First-principles data

According to r2SCAN+rVV10, PbCdSn2Se4 (space group C2/m) (-1.5% biaxial strain in the (010) plane) has an E(ε) − E(0) of 3.545 meV/atom and a direction-averaged in-plane stress σip (positive for tension) of -1.467 GPa.

According to PET-OMAD-S (machine-learned potential), ZrSiC₂ (space group P3m1) (ε_biax = +1.2% in the (0001) plane) has an E(ε) − E(0) of 2.649 meV/atom and a direction-averaged in-plane stress σip (positive for tension) of 2.590 GPa.

At the LDA level, CdTe (+2% (110) biaxial strain, out-of-plane dimension fixed) shows an E(ε) − E(0) of 8.209 meV/atom and a direction-averaged in-plane stress σip (positive for tension) of 1.873 GPa.

At the r²SCAN level, chalcopyrite SnCdAs₂ (+3% strain applied along the [110] axis) shows an E(ε) − E(0) of 5.175 meV/atom and a tension-positive uniaxial stress of 1.927 GPa.

According to GGA-PBEsol, TiZrBa₂N₄ (space group P4mm) (ε_biax = +2.4% in the (001) plane) has an E(ε) − E(0) of 12.46 meV/atom and a direction-averaged in-plane stress σip (positive for tension) of 5.051 GPa.

According to MACE-MPA-0 (machine-learned potential), BiOsBa₂O₆ (space group R-3) (ε = +1.5% along [1-100], all other strain components zero) (remark: not the ground state) has an E(ε) − E(0) of 2.000 meV/atom and a tension-positive uniaxial stress of 2.702 GPa.

According to SCAN+rVV10, 1T-HfSe₂ (+0.5% strain applied along the [0001] axis) has an E(ε) − E(0) of 0.013 meV/atom and a tension-positive uniaxial stress of 0.155 GPa.

At the PET-OMat-S (machine-learned potential) level, Ta₃TiSi₂ (space group Fmm2) (+1.5% (001) biaxial strain, out-of-plane dimension fixed) shows an E(ε) − E(0) of 9.406 meV/atom and a direction-averaged in-plane stress σip (positive for tension) of 6.064 GPa.

At the PET-MAD-S 1.6 (machine-learned potential) level, TaLuO₄ (space group P2/c) (+2.4% strain applied along the [010] axis) shows an E(ε) − E(0) of 2.244 meV/atom and a tension-positive uniaxial stress of 2.225 GPa.

According to EAM (force field), Co₅AlTa₂ (space group C222) (ε = +2.4% along [100], all other strain components zero) has an E(ε) − E(0) of 7.487 meV/atom and a tension-positive uniaxial stress of 7.415 GPa.

At the MACE-MPA-0 (machine-learned potential) level, GaAl₂InBAs₅ (space group Cm) (ε_biax = +3% in the (001) plane) shows an E(ε) − E(0) of 11.66 meV/atom and a direction-averaged in-plane stress σip (positive for tension) of 2.659 GPa.

According to optB88-vdW, Ag₂Ba₂SeTeF₂ (space group P4mm) (+3% (100) biaxial strain, out-of-plane dimension fixed) has an E(ε) − E(0) of 13.67 meV/atom and a direction-averaged in-plane stress σip (positive for tension) of 2.817 GPa.

At the SevenNet-0 (machine-learned potential) level, Al₂In₃AsSb₄ (space group R3m) (ε_biax = -1% in the (10-10) plane) shows an E(ε) − E(0) of 1.257 meV/atom and a direction-averaged in-plane stress σip (positive for tension) of -0.622 GPa.

At the r²SCAN level, TeSe₃O₁₂ (space group P2) (+4.5% shear deformation between [001] and [010]) shows an E(ε) − E(0) of 5.621 meV/atom and a shear component of the stress tensor of 3.622 GPa.

At the BEEF-vdW level, MgCdS2 (space group P3m1) (-2% uniaxial strain along [1-100]) shows an E(ε) − E(0) of 1.668 meV/atom and a tension-positive uniaxial stress of -0.988 GPa.

According to PET-MAD-S 1.6 (machine-learned potential), B₃NP₂ (space group Imm2) (-1.5% strain applied along the [010] axis) has an E(ε) − E(0) of 3.644 meV/atom and a tension-positive uniaxial stress of -7.997 GPa.

According to r²SCAN, ZnBa₂F₆ (space group P-3m1) (+1.5% strain applied along the [0001] axis) has an E(ε) − E(0) of 0.846 meV/atom and a tension-positive uniaxial stress of 1.241 GPa.

At the Stillinger-Weber (force field) level, ordered HgSe₀.₇₅S₀.₂₅ (space group Amm2) (ε = -4.5% along [010], all other strain components zero) shows an E(ε) − E(0) of 16.22 meV/atom and a tension-positive uniaxial stress of -4.172 GPa.

According to BEEF-vdW, Hg₄Mg₂Se₅S (space group Cm) (ε_biax = -0.75% in the (100) plane) has an E(ε) − E(0) of 0.610 meV/atom and a direction-averaged in-plane stress σip (positive for tension) of -0.433 GPa.

At the PET-MAD-S 1.6+D3(BJ) (machine-learned potential) level, Sr₂TeI₂ (space group P-3m1) (ε_biax = +2% in the (0001) plane) shows an E(ε) − E(0) of 3.378 meV/atom and a direction-averaged in-plane stress σip (positive for tension) of 0.649 GPa.

According to HSE, Ga₃In₂As₄Sb (space group R3m) (ε_biax = +1% in the (0001) plane) has an E(ε) − E(0) of 2.072 meV/atom and a direction-averaged in-plane stress σip (positive for tension) of 1.240 GPa.

At the r2SCAN+D3(BJ) level, Zr₃TiSSe₇ (space group P3m1) (+1% (0001) biaxial strain, out-of-plane dimension fixed) shows an E(ε) − E(0) of 2.180 meV/atom and a direction-averaged in-plane stress σip (positive for tension) of 1.417 GPa.

According to GGA-PBEsol, Cu2CdSiSSe3 (space group Cm) (+1.6% uniaxial strain along [100]) has an E(ε) − E(0) of 1.231 meV/atom and a tension-positive uniaxial stress of 1.177 GPa.

According to WC, MgCa₂PAs (space group Cmc2₁) (+2.4% (010) biaxial strain, out-of-plane dimension fixed) has an E(ε) − E(0) of 10.03 meV/atom and a direction-averaged in-plane stress σip (positive for tension) of 2.624 GPa.

According to r2SCAN+D3(BJ), SeTe₂ (space group P1) (ε_biax = -1% in the (001) plane) has an E(ε) − E(0) of 1.411 meV/atom and a direction-averaged in-plane stress σip (positive for tension) of -0.745 GPa.

According to HSE, SnCu₂Te₃ (space group Imm2) (ε_biax = +0.8% in the (001) plane) has an E(ε) − E(0) of 0.730 meV/atom and a direction-averaged in-plane stress σip (positive for tension) of 0.496 GPa.

According to GGA-PBEsol, spinel Mg₂GeO₄ (ε_biax = -1% in the (001) plane) has an E(ε) − E(0) of 1.908 meV/atom and a direction-averaged in-plane stress σip (positive for tension) of -3.078 GPa.

At the optB88-vdW level, PdF4 (space group Fdd2) (+0.8% biaxial strain in the (001) plane) shows an E(ε) − E(0) of 0.212 meV/atom and a direction-averaged in-plane stress σip (positive for tension) of 0.874 GPa.

According to LDA, AgLi2LaP2 (space group P-3m1) (-3% uniaxial strain along [0001]) has an E(ε) − E(0) of 6.588 meV/atom and a tension-positive uniaxial stress of -4.100 GPa.

According to BEEF-vdW, CdI2-type SiS₂ (ε_biax = +1.5% in the (0001) plane) has an E(ε) − E(0) of 5.632 meV/atom and a direction-averaged in-plane stress σip (positive for tension) of 3.087 GPa.

At the GGA-PBEsol level, Si₄C₃Ge (space group I-42m) (ε = +1.6% along [001], all other strain components zero) shows an E(ε) − E(0) of 2.627 meV/atom and a tension-positive uniaxial stress of 4.327 GPa.

According to SevenNet-0+D3(BJ) (machine-learned potential), ZnSr₂Te₂F₂ (space group P-4m2) (+3.6% (100) biaxial strain, out-of-plane dimension fixed) has an E(ε) − E(0) of 17.41 meV/atom and a direction-averaged in-plane stress σip (positive for tension) of 3.142 GPa.